Formula & Space group & Functional & Compression modulus [GPa] \\
\hline
MnPdNi2 & P4/mmm & PET-OMat-S (machine-learned potential) & 158 \\
Pt9Al2In & P-3m1 & GGA-PBEsol & 245 \\
Mg3CuAl3Si2 & P-62m & PET-OMat-S (machine-learned potential) & 74 \\
monoclinic SnCaCl4 & C2/m, #12 & rVV10 & 20 \\